DFT results

At the DFT-r2SCAN level, CsRb2TlCl4 in P2/m (remark: doubtful) shows a hole effective mass m<sub>h</sub>* harmonically averaged over directions of 2.393 m0.
According to r²SCAN+D3(BJ), SnPt<sub>3</sub>S<sub>8</sub> in P-3m1 has a hole effective mass m<sub>h</sub>* harmonically averaged over directions of 1.923 m0.
According to DFT-PBEsol, HfGeO4 in I41/amd has a hole effective mass m<sub>h</sub>* harmonically averaged over directions of 2.311 m0, a polycrystalline shear modulus in the Voigt-Reuss-Hill approximation of 91.61 GPa, a Young's modulus (Voigt–Reuss–Hill average) of 240.9 GPa, a single-crystal elastic constant C11 of 384.9 GPa and a single-crystal elastic constant C12 of 83.35 GPa.
According to AM05, K<sub>2</sub>YBiS<sub>4</sub> in P2/m (remark: doubtful) has a hole effective mass m<sub>h</sub>* harmonically averaged over directions of 0.640 m0.
According to DFT-PBEsol, Ba2PI in R3m has a hole effective mass m<sub>h</sub>* harmonically averaged over directions of 1.787 m0, a polycrystalline shear modulus in the Voigt-Reuss-Hill approximation of 13.95 GPa, a Young's modulus (Voigt–Reuss–Hill average) of 35.86 GPa, a single-crystal elastic constant C11 of 46.13 GPa and a single-crystal elastic constant C12 of 19.66 GPa.
At the DFT-r2SCAN level, SrPb2Se3 in P-3m1 shows a hole effective mass m<sub>h</sub>* harmonically averaged over directions of 0.281 m0.
According to DFT-r2SCAN, In<sub>2</sub>Al<sub>3</sub>GaAs<sub>4</sub>Sb<sub>2</sub> in Cm (remark: doubtful: the gap is so narrow that the bands may be inverted) has a hole effective mass m<sub>h</sub>* harmonically averaged over directions of 0.132 m0.
According to HISS+SOC, Sr2Zn3CdO6 in C2 (remark: doubtful) has a hole effective mass m<sub>h</sub>* harmonically averaged over directions of 1.012 m0.
At the r²SCAN+D3(BJ) level, Cs3RbN6Br2 in P4 (remark: doubtful) shows a hole effective mass m<sub>h</sub>* harmonically averaged over directions of 3.225 m0.
According to PBEsol+D3, KTl<sub>2</sub>InF<sub>4</sub> in Pm has a hole effective mass m<sub>h</sub>* harmonically averaged over directions of 1.676 m0.
At the mBJ level, SrTaNO<sub>2</sub> in I4cm shows a hole effective mass m<sub>h</sub>* harmonically averaged over directions of 1.436 m0.
At the DFT-r2SCAN level, MgZn2CdSTe3 in Pm shows a hole effective mass m<sub>h</sub>* harmonically averaged over directions of 0.301 m0, a highest zone-center phonon frequency of the computed cell of 331.4 1/cm and an enthalpy of mixing ΔH<sub>mix</sub> from the Pm end members MgZn<sub>3</sub>STe<sub>3</sub> and MgCd<sub>3</sub>STe<sub>3</sub> of -17.41 meV atom⁻¹.